Calculated properties

LaAlTeO6 (P-31c) / r2SCAN+rVV10 / vertical energy gap from the conduction band edge to the next band up: 0.34 eV / closest approach in energy of the top valence band to the next lower band around the VBM: 0.00 eV / hole effective mass in the lightest direction: 3.92 m_0 / mh* along the heaviest direction: 4.10 m_0 / energy separation between the VBM and the opposite-spin valence band edge: 0.00 eV / separation ΔE between the top valence band and the next lower band at the hole band edge: 0.19 eV
Sn3WO6 (R-3m) / DFT (r2SCAN) / shear elastic modulus: 12 GPa / Young's modulus (Y): 30 GPa
HfZrTiSi₄SbSe(0 1 0) surface (Cmcm) / DFT (r2SCAN) (remark: on the Sb side of (010), next to Hf) / dissociative adsorption barrier of gas-phase H₂ (r2SCAN): 1.23 eV / r2SCAN dissociative adsorption energy of H₂ (adjacent fragments): 0.86 eV / ETS for H₂ dissociation in r2SCAN: 1.23 eV
Li₁₅Mg₃N₇ (P3m1) / DFT (r2SCAN) / density ρ: 2.01 g/cm³ / energy relative to the most stable decomposition products: 14 meV atom⁻¹